Formula	Space group	Theory	Formation energy [eV/atom]
Ga5P3As2	R3m	LDA	-0.4
WReS2Te2	P-6m2	PBE+D3(BJ)	-0.3